{"formula": "Cu₂CdGeTe₄(001)/Na₃As(0001)", "xc": "r2SCAN+rVV10", "work of separation W_sep [J/m^2]": 0.837, "minimum distance across the interface d_min [Å]": 2.29, "potential step due to the interface dipole [eV]": 1.88}
{"formula": "CaMg₂As₂(0001)/Al₅C₃N(0001)", "xc": "r2SCAN+rVV10", "work of separation W_sep [J/m^2]": 0.693, "minimum distance across the interface d_min [Å]": 2.43, "potential step due to the interface dipole [eV]": 0.175}
{"formula": "CuSe₂(010)/Hf₂Te(001)", "xc": "r2SCAN+rVV10", "work of separation W_sep [J/m^2]": 1.32, "minimum distance across the interface d_min [Å]": 2.55, "ΔΦ (CuSe₂ relative to Hf₂Te) [eV]": 1.84}
{"formula": "Sr₂Ru₃O₁₀(100)/TaRu(110)", "xc": "r2SCAN+rVV10", "work of separation W_sep [J/m^2]": 4.17, "minimum distance across the interface d_min [Å]": 1.82, "ΔΦ (Sr₂Ru₃O₁₀ relative to TaRu) [eV]": -0.514}